[HSE12] Ba₂AuAl₂ (space group R3̄m) (remark: doubtful): density of states within about 0.2 eV of the Fermi level = 0.674 states/eV per atom
[SOGGA] Ti₂CuB₂ (space group Cmmm): density of states within about 0.2 eV of the Fermi level = 0.402 states/eV per atom